Simulation summary

crystal; symmetry; system; method; calculated bandgap [eV]
Ir2Pt; Cmcm; (010) surface, 11.6 Å film; r2SCAN+rVV10; 0.00
Cl1 Cs1 F1; I4/mmm; (110) surface, film 12.0 angstroms in thickness; HSE06; 4.92
Ge3 Si2 Sn1; Cmc2_1; (110) surface, hydrogen-terminated film, 7.9 Å thick; HSE12s; 1.99
Bi1 Cu1 F2 S1; Cmcm; -; HSE06; 3.12